First-principles data

| formula | space group | system | theory | remark | WF [eV] |
|---|---|---|---|---|---|
| orthorhombic Ag2ZnF5(010) surface | Cmcm | d_slab = 10.8 Å | r²SCAN+SOC | - | 7.36 |
| rhombohedral Ca4S3(10-11) surface | R-3m | d_slab = 3.4 Å | hybrid DFT (HSE06) | - | 2.93 |
| tetragonal HfTiGe(001) surface | I4/mmm | d_slab = 7.4 Å | DFT (PBEsol) | - | 3.39 |
| tetragonal MgZr2Rh(110) surface | P4mm | d_slab = 4.6 Å | v2-sregTM | - | 3.70 |
| Rh2In3 | P-3m1 | (0001) surface, 10.9 Å film | DFT-LDA | - | 4.60 |
| tetragonal MgTiCuIn(110) surface | P4mm | d_slab = 8.5 Å | r²SCAN+rVV10 | - | 4.16 |
| rhombohedral ordered Ba0.5Sr0.5F(11-20) surface | R-3m | d_slab = 8.8 Å | DFT (r2SCAN) | - | 2.22 |
| tetragonal RuCoCu2(110) surface | P4/mmm | d_slab = 8.8 Å | DFT (r2SCAN) | doubtful | 4.52 |
| ScVO3 | R-3 | (10-11) surface, 8.5 Å film | AM05 | - | 2.59 |
| tetragonal LaIr2GeP(100) surface | P4/nmm | d_slab = 8.3 Å | DFT (PBEsol) | - | 4.00 |
| ScCoGe | P-62m | (10-10) surface, 11.0 Å film | hybrid DFT (HSE06) | - | 3.53 |
| Fe2P | Pnma | (001) surface, 12.9 Å film | DFT (r2SCAN) | doubtful | 4.40 |
| rhombohedral Hf2ZrNbN3(11-20) surface | R3m | d_slab = 4.8 Å | DFT (PBEsol) | - | 3.45 |
| rhombohedral BaCa6(10-10) surface | R-3 | d_slab = 14.2 Å | vdW-DF2 | - | 1.47 |
| trigonal Sc3AsS2(10-10) surface | P-3m1 | d_slab = 6.4 Å | DFT (PBEsol) | - | 3.66 |
| monoclinic Pd5Se(010) surface | C2/m | d_slab = 4.3 Å | vdW-DF2 | - | 5.28 |
| hexagonal Ir3Ni(11-20) surface | P-6m2 | d_slab = 4.0 Å | hybrid DFT (HSE06) | - | 4.50 |
| cubic IrPdCuGa(110) surface | F-43m | d_slab = 8.4 Å | BEEF-vdW | - | 5.13 |
| tetragonal HfPt2(101) surface | I4/mmm | d_slab = 12.7 Å | DFT (PBEsol) | - | 4.91 |
| Ni6Zn2N | Fm-3m | (111) surface, 16.6 Å film | DFT (r2SCAN) | - | 5.28 |
| tetragonal Ca3Mg4Sc(110) surface | P4/mmm | d_slab = 8.0 Å | MS-B86bl | - | 3.11 |
| monoclinic Nb2Al3(110) surface | C2/m | d_slab = 9.7 Å | optB86b-vdW | - | 3.85 |
| hexagonal indium bismuthide(11-20) surface | P-6m2 | d_slab = 5.1 Å | DFT (r2SCAN) | doubtful | 3.71 |
| hexagonal Ag2PdSn(11-20) surface | P-6m2 | d_slab = 4.5 Å | DFT (PBEsol) | - | 4.45 |